Calculated properties

Q: What does GGA-PBEsol give for the Σ9(221)[1-10] STGB in CsCl-type RuAl with Cu substituted for Al (1.25 solute atoms per nm²) (remark: not checked against measurements)?
A: The segregation energy from the same sort of site in bulk RuAl (negative if bound) (most stable site) is -0.36 eV.